Computed values

According to r²SCAN, the polar Pca2₁ phase of Hf0.5Zr0.5O2 with 6.25 cat.% La and 3.12 cat.% W (unstressed, one Zr15Hf14La2WO64 special quasi-random structure, single-domain, long axis labelled 1, positive 3 along the polarization relative to the fluorite parent phase) (remark: not checked against measurements) has a stiffness matrix element C44 of 84 GPa, a stiffness matrix element C55 of 70 GPa and a stiffness matrix element C66 of 110 GPa.